DFT results

surface reaction HCN* → CH* + N* on the Si-terminated MnP-type RhSi(011) surface (axes b < a < c)
functional: RPBE//rev-vdW-DF2
remark: not checked against measurements
energy of reaction with all species adsorbed separately: 1.39 eV

bare Ru(0001), reaction RuO4 → RuO3* + O* at a full inhibitor layer of acetylacetone (enol) (bound by Hacac → C5H7O2* + ½ H2; 2.5 per nm²), less one molecule per cell,, 1.57 nm² cell
functional: r²SCAN+rVV10
remark: not checked against measurements; other bonds change too
reaction energy before product desorption, relative to the separated reactants: -6.22 eV

otherwise Cl-covered Si(001)-2×1 with rebonded SB steps, reaction CH3* + H* → CH4(g) (recombinative desorption) at two neighbouring rebonded atoms at a step's foot (Si-CH3 and Ge-H), 4.73 nm² cell
functional: r²SCAN+rVV10
remark: not checked against measurements
reaction energy with products at infinite separation: 1.87 eV
ΔE_rxn (adsorbed products, before desorption): 1.75 eV
E_des of the gaseous product: 0.12 eV

*CH3CH + *O → *CH3C + *OH on Co(0001)
functional: optB88-vdW//rev-vdW-DF2
remark: not checked against measurements
energy of reaction with all species adsorbed separately: -0.30 eV